Calculated properties

[r²SCAN molecular dynamics] O-modified W(110) (1.2 O nm⁻² added to the bare surface), recoil ejection of WO from the surface, WO incl. shared ligands, outward surface-normal recoil of 11.56 eV (one trajectory), 10 W-W and 2 O-W surface bonds, W 1.16 Å below the top atom, 0.85 nm² cell, 0 K: ejection angle from the surface normal as the W clears the surface = 45 deg, E_kin,∥(W) on clearing the surface = 0.18 eV, substrate kinetic energy as the tungsten atom escapes from the surface = 0.78 eV, maximum displacement magnitude among slab atoms when the W recoil has just cleared the surface = 0.62 Å
[r²SCAN molecular dynamics] Cl-modified Al(100) (6.3 Cl nm⁻² added to the bare surface), recoil ejection of AlCl2 from the surface, single trajectory, recoil energy 2.807 eV, whole AlCl2 group kicked along the outward surface normal, 2 Al–Cl bonds to the surface, group's Al atom 1.81 Å below the topmost atom, 1.27 nm² cell, 0 K: outgoing polar angle θ_out of AlCl3 at the point of escape = 26 deg, tangential translational energy of the AlCl3 fragment as it breaks free of the surface = 0.03 eV, E_kin (rot. + vib.) of the outgoing AlCl3 as it escapes the surface = 0.28 eV, kinetic energy of the substrate when the AlCl3 group clears the surface = 0.46 eV, greatest atomic displacement in the substrate at the instant the recoiling AlCl3 escapes = 2.48 Å